## orthorhombic CsCeZnS₃ in Cmcm
DFT-HSE06 results
minimum electron effective mass m*e,min over all directions: 0.37 mₑ
largest eigenvalue of the electron effective-mass tensor: 2.4 mₑ
conduction-band density-of-states effective mass: 0.96 mₑ
effective density of states at the conduction band edge at 300 K: 2.4e+19 cm⁻³
density of states effective mass of holes: 33 mₑ
effective DOS Nv (T = 300 K): 4.7e+21 cm⁻³

## tetragonal Sr₂CuMnO₃S in P4/nmm
DFT-HSE06 results
minimum electron effective mass m*e,min over all directions: 0.28 mₑ
conduction-band density-of-states effective mass: 0.79 mₑ
effective density of states at the conduction band edge at 300 K: 1.8e+19 cm⁻³
effective mass (holes): 1.2 mₑ
smallest principal hole effective mass: 0.80 mₑ
density of states effective mass of holes: 2.9 mₑ

## rhombohedral Bi₃AsTe₆ in R3m
HSE06 + SOC results
minimum electron effective mass m*e,min over all directions: 0.090 mₑ
largest eigenvalue of the electron effective-mass tensor: 2.2 mₑ
conduction-band density-of-states effective mass: 0.27 mₑ
effective density of states at the conduction band edge at 300 K: 3.5e+18 cm⁻³
effective mass (holes): 0.18 mₑ
smallest principal hole effective mass: 0.15 mₑ

## rhombohedral Bi₂SeS₂ in R3̄m
HSE06 + SOC results
minimum electron effective mass m*e,min over all directions: 0.14 mₑ
largest eigenvalue of the electron effective-mass tensor: 1.1 mₑ
conduction-band density-of-states effective mass: 0.25 mₑ
effective density of states at the conduction band edge at 300 K: 3.2e+18 cm⁻³
effective mass (holes): 0.65 mₑ
smallest principal hole effective mass: 0.59 mₑ